crystal, space group, system, functional, remark, atomic volume [Å^3/atom]
rubidium iron iridium arsenide (RbFeIrAs2), I-4m2, -, HSEsol, doubtful: it relaxed to a cell whose proportions differ from the given one's by over 8%, 21.3
Mn-Pd compound MnPd5, P-62m, -, HISS, not the ground state, 15.2
cesium sodium gallium bromide (Cs2NaGaBr6), Fm-3m, -, HSE06, -, 33.6
GaAl4As3Sb2, R3m, -, PBEsol, -, 25.2
Mg4GeSiO8, P3m1, -, PBEsol, -, 10.8
Ca3At2I4, P-1, -, HSE06+D3, -, 43.2
Al3NP2, P63mc, -, BLYP, -, 18.1
Cs2VI3F, Immm, "ε_[010] = +2%, uniaxial", PET-OMat-S (machine-learned potential), -, 39.2
lanthanum aluminum telluride (La2AlTe), P4/mmm, -, PET-OMat-S (machine-learned potential), -, 33.5
Al2Tl2TeSe3, P3m1, -, HSE06, -, 25.2
lanthanum yttrium iron silicide (La2YFe3Si6), C2/m, -, PBEsol, -, 17.1
cadmium indium selenide (CdIn2Se4), I422, -, PET-OMat-S (machine-learned potential), -, 27.9